Calculated properties

CoNi3 [P-3m1, trigonal] was studied in DFT (r2SCAN), where its mean atomic volume equals 10.6 Å³/atom.
GaCl [Cmcm, orthorhombic] was studied in optB86b-vdW, where its mean atomic volume equals 24.4 Å³/atom.
Pt4Si [Cmmm, orthorhombic] was studied in DFT-LDA, where its mean atomic volume equals 14.9 Å³/atom.
Within DFT (r2SCAN), Ti3W2Si3O [P63/mcm] is found to have a mean atomic volume of 13.4 Å³/atom.
Within DFT (r2SCAN), RbHfAsS [P4/nmm] is found to have a mean atomic volume of 31.2 Å³/atom.
Mg11ZnSe12 [P3m1, trigonal] was studied in r²SCAN+rVV10, where its mean atomic volume equals 20.1 Å³/atom.
Within r²SCAN+rVV10, CsNi10Sn2Te4 [P4/mmm] is found to have a mean atomic volume of 20.4 Å³/atom.
Within DFT (r2SCAN), Gd3LuTi4O14 [R-3m] is found to have a mean atomic volume of 11.8 Å³/atom.
Sr2Ca3V3O13 [P-6, hexagonal] was studied in r²SCAN+rVV10, where its mean atomic volume equals 14.2 Å³/atom.
Ni2CuAl [P-3m1, trigonal] was studied in DFT (r2SCAN), where its mean atomic volume equals 11.3 Å³/atom.
Within DFT (r2SCAN), Mg9HgAl4Se16 [P-3m1, trigonal] is found to have a mean atomic volume of 22.6 Å³/atom.
Gd10Lu3Sc3O24 [R-3] was studied in DFT (r2SCAN), where its mean atomic volume equals 14.7 Å³/atom.
GeTa2O6 [P1, triclinic] was studied in r²SCANh, where its mean atomic volume equals 14.1 Å³/atom.
Within DFT (r2SCAN), KCu2O2 [I4_1/amd, tetragonal] is found to have a mean atomic volume of 16.4 Å³/atom.
CsLa4Ta5W3O28 [P1] was studied in DFT (r2SCAN), where its mean atomic volume equals 17.8 Å³/atom.
Within DFT (r2SCAN), Hf10Ga4Sn3 [P31m, trigonal] (spin polarization neglected) is found to have a mean atomic volume of 20.4 Å³/atom.
CuAlP2Se6 [R3, rhombohedral] was studied in vdW-DF3-opt2, where its mean atomic volume equals 22.9 Å³/atom.
Within DFT (r2SCAN), Ti2MoB6 [P6/mmm, hexagonal] is found to have a mean atomic volume of 8.5 Å³/atom.
Within DFT (r2SCAN), Th2TiC2Se2 [I4/mmm, tetragonal] is found to have a mean atomic volume of 19.0 Å³/atom.
Within r²SCAN+rVV10, Ag3TaSe4 [P-43m, cubic] is found to have a mean atomic volume of 29.1 Å³/atom.
SrIr4Al2Si2 [P4/mmm, tetragonal] was studied in DFT (PBEsol), where its mean atomic volume equals 15.6 Å³/atom.
NaLiCaI4 [P4_122, tetragonal] was studied in DFT (r2SCAN), where its mean atomic volume equals 37.4 Å³/atom.
Within DFT (r2SCAN), Lu12BeZr10O38(SO4) [Cm, monoclinic] is found to have a mean atomic volume of 15.3 Å³/atom.
Within r²SCAN+rVV10, In4Se3 [Pnnm] is found to have a mean atomic volume of 27.8 Å³/atom.
Within r²SCAN+U, Li4Mg2Mn2Sc3AlO12 [C2, monoclinic] is found to have a mean atomic volume of 9.7 Å³/atom.
Mg2NiIr5B2 [P4/mbm, tetragonal] was studied in DFT (r2SCAN), where its mean atomic volume equals 12.6 Å³/atom.
Within HSE06+D3, In(NO3)(OH)F [C2/m, monoclinic] is found to have a mean atomic volume of 13.7 Å³/atom.
KTa7V2C9 [P4/mmm, tetragonal] was studied in DFT (r2SCAN), where its mean atomic volume equals 12.0 Å³/atom.
Within DFT (r2SCAN), Ni2MnAl [Fm-3m] is found to have a mean atomic volume of 12.0 Å³/atom.
Nb5Ge4 [Pnma, orthorhombic] was studied in DFT (r2SCAN), where its mean atomic volume equals 16.8 Å³/atom.
SrSi8As3 [C2/m, monoclinic] was studied in DFT (r2SCAN), where its mean atomic volume equals 22.8 Å³/atom.
Within DFT (r2SCAN), Y2Sc3Ru4 [I4/mmm, tetragonal] is found to have a mean atomic volume of 19.0 Å³/atom.